First-principles data

DFT-HSE06 gives an Al dopant on a Hf site adjacent to an Y dopant on a Hf site (Al(Hf)–Y(Hf)) in m-hafnium oxide (charge -1, spin 1/2, about C1 symmetry, nucleus: Hf with 7 O at 2.07 to 2.21 Å, 3.17 Å from the atom with the most spin) (remark: this charge is never the stable one) a Voronoi spin population of the atom of -0.005 electrons and an atomic d spin population ρd (PAW sphere) of -0.004 electrons.
LC-ωPBE-D3(BJ)/SMD//B3LYP-D4 with no outer waters and a literature proton hydration energy predicts that the aqueous equilibrium [Cr(C4H4O6)(H2O)4]⁺ ⇌ [Cr(C4H3O6)(H2O)3] + H2O + H⁺ (ligand, in any protonation state: L-tartrate) (remark: the same calculation in ωB97M-V/SMD missed its lab check; the method's mean absolute error on like measurements is 4.1 log units) has a pKa (25 °C) of -1.8.
DFT-PBEsol predicts that isolated Fe_ad on Cl:Si(100)-(2×1) (one Si–Cl bond per dimer atom) (remark: the same calculation in r2SCAN+rVV10 missed its lab check on metal adatoms; the adatom is metastable, as it's lower once it enters or rearranges the surface; it lies within the top layers, so is no ordinary adatom) has an adsorption energy relative to the free atom (negative = bound) of -4.213 eV.
DFT-r2SCAN predicts that an Al dopant on a Si site adjacent to an interstitial H atom (Al(Si)–H(i)) in α-quartz silica (#154) (total spin moment of 1 μB in the -1 charge state and 0 μB in the -2 charge state) (remark: one charge is never the lowest (negative U); the pair isn't bound at some charges) has an offset ΔQ of the potential energy curve minima for charge states -1 and -2 of 4.46 amu^½ Å and a largest atomic displacement between the -1 and -2 charge states of 1.19 Å.
HSE06 on r2SCAN geometries gives an In atom (bonded to 6 O; 3.71 Å from the defect) at interstitial H (charge -1; as H on metal; nearest metals Zn at 1.6 Å, Zn at 1.7 Å, In at 2.8 Å, Zn at 2.8 Å and Zn at 3.3 Å) in amorphous In-Zn-O with In:Zn = 1:2 (remark: such values missed their lab check, which had only other elements; a learned potential made the glass; usually not the lowest form at this charge) a ¹¹⁵In NMR quadrupolar coupling parameter C_Q of 210 MHz.
LAK on r2SCAN geometries gives an O atom (bonded to 1 In and 2 Ga; 3.93 Å from the defect) at an O vacancy (charge 0; the missing O was bonded to 1 In, 2 Ga and 1 Zn; nearest metals In at 1.6 Å, Ga at 2.0 Å, Zn at 2.1 Å, Ga at 2.2 Å and Zn at 3.6 Å) in a-InGaZnO (In:Ga:Zn = 1:3:2) (remark: such values missed their lab check; a learned potential made the glass) a ¹⁷O C_Q of 4.99 MHz.
r2SCAN with semicore states predicts that the 102 O atoms in a-InGaZnO (In:Ga:Zn = 4:1:1) (pristine, quenched model 6) (remark: such values missed their lab check; a learned potential made the glass) has an overall mean magnitude of the ¹⁷O NMR quadrupolar coupling C_Q of 3.29 MHz, a mean oxygen-17 quadrupolar coupling magnitude C_Q for the 39 atoms with 3 metal nearest neighbours of 4.58 MHz, a mean oxygen-17 quadrupolar coupling magnitude C_Q for the 60 atoms with 4 metal nearest neighbours of 2.51 MHz and a mean oxygen-17 quadrupolar coupling magnitude C_Q for the 3 atoms with 5 metal nearest neighbours of 1.94 MHz.
r2SCAN on HSE06 geometries predicts that Cu on Zn's site next to Li on Zn's site in wurtzite ZnO (P63mc) (charge -1, spin 1/2, about Cs symmetry, nucleus: O with 3 Zn at 1.96 to 1.97 Å and 1 Cu at 2.01 Å, 2.01 Å from the atom with the most spin, mean of 2 alike) (remark: the sign means little, as η is near 1) has a ¹⁷O quadrupolar coupling constant CQ of 0.68 MHz.
binary-encounter-Bethe (BEB) theory on G0W0 levels//ωB97X-D3(BJ) gives gaseous ScCl2(NMe2) (name: dichloro(dimethylamido)scandium) (remark: not checked against measurements) a maximum total ionisation cross section by electron impact of 19.0 Å² and an E(σ_max) for electron-impact ionization of 72 eV.
rev-vdW-DF2//r2SCAN+rVV10 gives the reaction AsH2C(CH3)3(g) → AsHC(CH3)3* + H* (dissociative adsorption) at two atoms of one trimer (bare As and bare As) on (111)B-oriented GaAs with a clean 2×2 surface (cell cross-section 1.66 nm² parallel to the surface) (remark: r2SCAN+rVV10 missed its lab check on barriers) an Ea (relative to the adsorbed state) of 1.77 eV, a ΔE‡ measured from the infinitely separated reactants of 1.39 eV, a reverse reaction barrier of 1.76 eV and an overall reaction barrier, maximum energy rise from any state to a subsequent state of 1.77 eV.
harmonic transition-state theory on optB88-vdW//rev-vdW-DF2 predicts that the reaction Ti(CH3)Cl3* + H* → TiCl3* + CH4* on Al-terminated Al3Ti(110) precovered with 17.1 H per nm² (1.4 nm² of surface per periodic cell) (remark: the same calculation in rev-vdW-DF2 missed its lab check on clean surfaces' barriers; the layer rearranges into a higher form than its reference, and a lower one may exist; the search may have missed a lower arrangement of the layer; may be too fast, as any rise to the separated fragments isn't counted) has a log10 of the forward rate coefficient in s⁻¹ per surface site at 200 °C, for unit coverages of the reactants of 3.7, a log10 of the forward rate coefficient in s⁻¹ per surface site at 300 °C, for unit coverages of the reactants of 5.1 and a log10 of the forward rate coefficient in s⁻¹ per surface site at 400 °C, for unit coverages of the reactants of 6.0.
DD-r2SCAN predicts that a Mg dopant on a Ga site adjacent to a P dopant on a N site (Mg(Ga)–P(N)) in GaN (gallium nitride) (charge-state-specific ground-state geometry) (remark: not checked against measurements) has a P_min (q = 0), lowest principal value of the elastic dipole tensor Pij (P > 0 for expansion) of 12.8 eV, a middle principal value of the elastic dipole tensor Pij at q = 0 (positive = expands the crystal) of 25.2 eV and a maximum eigenvalue of the elastic dipole tensor Pij for q = 0 (positive = expansive) of 25.2 eV.
LC-ωPBE-D3(BJ)/SMD//B3LYP-D4 with no outer waters and a literature proton hydration energy predicts that the deprotonation of aqueous [Fe(C3H4N2)2(H2O)4]³⁺ to give [Fe(C3H4N2)2(OH)(H2O)3]²⁺ and H⁺ (ligand, in any protonation state: imidazole) (remark: the same calculation in ωB97M-V/SMD missed its lab check; the method's mean absolute error on like measurements is 4.1 log units) has a pKa (25 °C) of -2.8.
r2SCAN on HSE06 geometries gives a S dopant on an O site (S(O)) in monoclinic zirconia (#14) (charge -1, spin 1/2, on the O site with 3 Zr at a mean 2.09 Å, about C1 symmetry, nucleus: O with 4 Zr at 2.15 to 2.28 Å, 3.82 Å from the atom with the most spin) a ¹⁷O quadrupolar coupling constant CQ of -0.44 MHz and a Voronoi spin population of the atom of 0.020 electrons.
DFT-r2SCAN gives Hf on Si's site near the interface of monoclinic HfO2(001) on amorphous SiO2 (a-SiO2 side, 2.6 Å from interface 2, site with 4 O nearest neighbors) (remark: one site in one model; includes a wider rearrangement of the stack; involves a charge at which the stack's own anions bond to each other; its depth differs with its charge; the same calculation in HSE06 missed its lab check) a defect level (+2/0) measured from the valence band edge of monoclinic HfO2 of 0.66 eV.
rev-vdW-DF2//r2SCAN+rVV10 gives the ligand transfer F* + Zn(C2H5)2 → C2H5* + ZnF(C2H5), which hands C2H5 to a top Al atom (originally bonded to 5 F) on a-AlF3 (simulation cell with a 1.39 nm² cross-section parallel to the surface) (remark: r2SCAN+rVV10 missed its lab check on barriers; a lower path may exist; a more strongly bound state lies off this path; one site of one small amorphous model; the barrier may be largely the molecule's release from another site; the saddle may be that of another motion) a largest cumulative energy rise from any state to a later one on the reaction and desorption pathway of 1.32 eV.